r2SCAN+rVV10 predicts that HexSH adsorbed on amorphous SiO2 with 4.1 OH per nm² (coverage 0.69 per nm², intact) (remark: one small patch, and a learned potential made the glass; the surface is metastable, as it has a lower form) has a deformation energy of the surface of 0.16 eV, a deformation energy of the adsorbate of 0.04 eV, an interaction energy of the deformed adsorbate and surface of -1.25 eV and a nonlocal dispersion term of the adsorption energy of -0.53 eV.

r2SCAN+rVV10 predicts that BCl3 adsorbed on H-terminated Si(110), with one H on each top Si atom (coverage 0.80 per nm², intact) has a deformation energy of the surface of 0.00 eV, a deformation energy of the adsorbate of 0.00 eV, an interaction energy of the deformed adsorbate and surface of -0.28 eV, a nonlocal dispersion term of the adsorption energy of -0.20 eV, a zero-point energy change on adsorption of 0.01 eV and a highest harmonic wavenumber of the adsorbate of 943 cm-1.

r2SCAN+rVV10 gives SiMe2(NMe2)2 adsorbed on bare α-Al2O3(0001) (coverage 0.73 per nm², intact) (remark: at best metastable, as a reacted form is lower in r2SCAN+rVV10) a deformation energy of the surface of 1.09 eV, a deformation energy of the adsorbate of 1.18 eV, an interaction energy of the deformed adsorbate and surface of -4.78 eV and a nonlocal dispersion term of the adsorption energy of -0.71 eV.